formula & space group & case & functional & minimum optical phonon frequency ω$_{min}$ at the Γ point (imaginary modes negative) [1/cm] \\
\hline
HfNbAs & P4/nmm & - & PBEsol & 79.33 \\
MgO2 & Pa-3 & -4.5% biaxial strain in the (001) plane, other dimensions held & GAM & 219.1 \\
K2CaSnS4 & P2/m & - & PET-OMat-S (machine-learned potential) & 63.88 \\
CuGeF$_6$ & P$\bar{1}$ & - & MACE-MPA-0 (machine-learned potential) & 78.74 \\
intermetallic Au$_4$InSn$_3$ & Pmm2 & - & r2SCAN & 33.44 \\
chalcopyrite InCuSe$_2$ & - & +0.8% isotropic strain within the (110) plane & PBEsol & 57.48 \\
ZrNbAl4 & F-43m & +0.5% biaxial strain in the (001) plane & PBEsol & 138.1 \\
barium lanthanum tin oxide (BaLa$_2$SnO$_6$) & R3 & - & MACE-MPA-0 (machine-learned potential) & 74.98 \\